{"compound": "6-cation-layer rutile (P42/mnm) TiO2(110) slab in vacuum", "system": "2×1, bare, 1 Si for Ti per cell (38 Å²), dopants in the topmost cation layer", "method": "one-shot HSE06 on r2SCAN+rVV10 orbitals and geometries", "remark": "the same calculation in r2SCAN+rVV10 missed its lab check", "dopant segregation energy referenced to the film's central layers (negative when segregation is favoured) [eV per Si]": -0.139}
{"compound": "unsupported (111) nanosheet comprising 6 cationic layers of m-HfO2 (P21/c)", "system": "bare, 1 Si_Hf per 49 Å² cell, dopants in the surface cation layer", "method": "LDA on r2SCAN+rVV10 geometries", "remark": "the same calculation in r2SCAN+rVV10 missed its lab check", "dopant segregation energy referenced to the film's central layers (negative when segregation is favoured) [eV per Si]": -1.616}
{"compound": "a free-standing (111) film of 6 cation layers cut from monoclinic (P21/c) ZrO2", "system": "bare, doped with 1 Si for Zr per 49 Å² cell, dopants in the second cation layer", "method": "PBEsol on r2SCAN+rVV10 geometries", "remark": "the same calculation in r2SCAN+rVV10 missed its lab check", "dopant segregation energy referenced to the film's central layers (negative when segregation is favoured) [eV per Si]": -0.545}
{"compound": "6-cation-layer rutile (P42/mnm) GeO2(110) slab in vacuum", "system": "1 Si_Ge in a bare 2×1 cell of 36 Å², dopants in the first subsurface cation layer", "method": "PBEsol on r2SCAN+rVV10 geometries", "remark": "the same calculation in r2SCAN+rVV10 missed its lab check", "dopant segregation energy referenced to the film's central layers (negative when segregation is favoured) [eV per Si]": -0.055}